Calculated properties

## monoclinic HfO2, C_O–Nb_Hf center, charge -1, at a 4-fold site of O, C1 symmetry, atom: the defect's C, with 1 Nb, 3 Hf and 4 O as neighbours
r²SCAN results
single-atom (Einstein) wavenumber (stiffest axis, with all other atoms held): 859 cm-1
single-atom (Einstein) wavenumber (middle axis, with all other atoms held): 617 cm-1
single-atom (Einstein) wavenumber (softest axis, with all other atoms held): 575 cm-1

## hafnon (HfSiO4), N_O defect, charge -1, Cs symmetry, atom: the defect's N, with 1 Si and 2 Hf as neighbours
r²SCAN results
single-atom (Einstein) wavenumber (stiffest axis, with all other atoms held): 1014 cm-1
single-atom (Einstein) wavenumber (middle axis, with all other atoms held): 597 cm-1
single-atom (Einstein) wavenumber (softest axis, with all other atoms held): 360 cm-1

## 4H-SiC (P63mc), S_C–Ti_Si center, 4H polytype, charge 0, C3v symmetry, atom: the defect's S, with 3 Si and 1 Ti as neighbours
PBEsol at r2SCAN's lattice results
single-atom (Einstein) wavenumber (stiffest axis, with all other atoms held): 394 cm-1

## β-Si3N4, C_N–H_i center, charge 0, Cs symmetry, atom: the defect's C, with 1 H and 3 Si as neighbours
r²SCAN results
single-atom (Einstein) wavenumber (stiffest axis, with all other atoms held): 955 cm-1
single-atom (Einstein) wavenumber (middle axis, with all other atoms held): 895 cm-1
single-atom (Einstein) wavenumber (softest axis, with all other atoms held): 880 cm-1

## alpha-quartz SiO2, Be_Si defect, charge -2, C2 symmetry, atom: the defect's Be, with 4 O as neighbours
PBEsol at r2SCAN's lattice results
single-atom (Einstein) wavenumber (stiffest axis, with all other atoms held): 702 cm-1

## bixbyite In2O3 (Ia-3), Al on In's site next to C on O's site, charge +4, C1 symmetry, atom: the defect's Al, with 3 O, 1 C and 2 In as neighbours
r²SCAN results
remark: further local modes may be missing
single-atom (Einstein) wavenumber (stiffest axis, with all other atoms held): 567 cm-1
single-atom (Einstein) wavenumber (middle axis, with all other atoms held): 553 cm-1
single-atom (Einstein) wavenumber (softest axis, with all other atoms held): 455 cm-1

## diamond-cubic Ge (Fd-3m), S on Ge's site, at the measured lattice, charge +2, Td symmetry, atom: the defect's S, with 4 Ge as neighbours
r²SCAN results
single-atom (Einstein) wavenumber (stiffest axis, with all other atoms held): 215 cm-1
single-atom (Einstein) wavenumber (middle axis, with all other atoms held): 215 cm-1
single-atom (Einstein) wavenumber (softest axis, with all other atoms held): 214 cm-1
single-atom (Einstein) wavenumber (stiffest axis, with all other atoms held, 64-site cell, one k-point): 221 cm-1

## zinc-blende GaP (F-43m), O on P's site next to Zn on Ga's site, charge 0, C3v symmetry, atom: the defect's O, with 3 Ga as neighbours
r²SCAN results
single-atom (Einstein) wavenumber (stiffest axis, with all other atoms held): 398 cm-1
single-atom (Einstein) wavenumber (middle axis, with all other atoms held): 397 cm-1
single-atom (Einstein) wavenumber (softest axis, with all other atoms held): 261 cm-1

## diamond cubic Si (Fd-3m), interstitial N next to interstitial O, charge +1, Cs symmetry, atom: the defect's O, with 3 Si as neighbours
r²SCAN results
single-atom (Einstein) wavenumber (stiffest axis, with all other atoms held): 690 cm-1
single-atom (Einstein) wavenumber (middle axis, with all other atoms held): 471 cm-1
single-atom (Einstein) wavenumber (softest axis, with all other atoms held): 280 cm-1

## GaN, Mn_Ga–H_i center, charge 0, C3v symmetry, atom: the defect's H, with 1 N and 1 Mn as neighbours
r²SCAN results
single-atom (Einstein) wavenumber (stiffest axis, with all other atoms held): 3302 cm-1
single-atom (Einstein) wavenumber (middle axis, with all other atoms held): 674 cm-1
single-atom (Einstein) wavenumber (softest axis, with all other atoms held): 672 cm-1

## Si2N2O (Cmc21), F on O's site next to F on O's site, charge 0, C1 symmetry, atom: the defect's F with the shorter distance to its nearest Si, with 1 Si as neighbours
r²SCAN results
single-atom (Einstein) wavenumber (stiffest axis, with all other atoms held): 483 cm-1
single-atom (Einstein) wavenumber (middle axis, with all other atoms held): 278 cm-1
single-atom (Einstein) wavenumber (softest axis, with all other atoms held): 209 cm-1

## α-Al2O3 (R-3c), C_Al–O_i center, charge -1, C1 symmetry, atom: the defect's C, with 3 O as neighbours
r²SCAN results
single-atom (Einstein) wavenumber (stiffest axis, with all other atoms held): 1612 cm-1
single-atom (Einstein) wavenumber (middle axis, with all other atoms held): 998 cm-1
single-atom (Einstein) wavenumber (softest axis, with all other atoms held): 669 cm-1

## zinc-blende SiGe (F-43m), interstitial F next to interstitial H, an ordered alloy, charge 0, C3v symmetry, atom: the defect's H, with 1 Ge and 1 Si as neighbours
r²SCAN results
single-atom (Einstein) wavenumber (stiffest axis, with all other atoms held): 1979 cm-1
single-atom (Einstein) wavenumber (middle axis, with all other atoms held): 459 cm-1
single-atom (Einstein) wavenumber (softest axis, with all other atoms held): 449 cm-1

## monoclinic ZrO2 (P21/c), Ti_Zr–O_i center, charge +2, C1 symmetry, atom: the defect's O, with 2 O, 1 Ti and 1 Zr as neighbours
r²SCAN results
single-atom (Einstein) wavenumber (stiffest axis, with all other atoms held): 644 cm-1
single-atom (Einstein) wavenumber (middle axis, with all other atoms held): 513 cm-1
single-atom (Einstein) wavenumber (softest axis, with all other atoms held): 286 cm-1

## anatase (TiO2), V_Ti–H_i center, charge -3, C1 symmetry, atom: the defect's H, with 1 O as neighbours
r²SCAN results
single-atom (Einstein) wavenumber (stiffest axis, with all other atoms held): 3164 cm-1
single-atom (Einstein) wavenumber (middle axis, with all other atoms held): 945 cm-1
single-atom (Einstein) wavenumber (softest axis, with all other atoms held): 608 cm-1

## β-Ga2O3, Si_Ga–H_i center, charge 0, at a 4-fold site of Ga, C1 symmetry, atom: the defect's H, with 1 Si and 1 Ga as neighbours
r²SCAN results
single-atom (Einstein) wavenumber (stiffest axis, with all other atoms held): 1901 cm-1
single-atom (Einstein) wavenumber (middle axis, with all other atoms held): 1611 cm-1
single-atom (Einstein) wavenumber (softest axis, with all other atoms held): 1168 cm-1

## c-BN, C_B–C_B center, charge +1, Cs symmetry, atom: the defect's C with the longer distance to its nearest N, with 3 N as neighbours
r²SCAN results
single-atom (Einstein) wavenumber (stiffest axis, with all other atoms held): 1013 cm-1
single-atom (Einstein) wavenumber (middle axis, with all other atoms held): 1005 cm-1
single-atom (Einstein) wavenumber (softest axis, with all other atoms held): 646 cm-1

## monoclinic ZnGaInO4 (P2/m), N_O defect, Ga and Zn ordered in rows, charge 0, Cs symmetry, atom: the defect's N, with 2 Ga and 1 Zn as neighbours
PBEsol at r2SCAN's lattice results
single-atom (Einstein) wavenumber (stiffest axis, with all other atoms held): 624 cm-1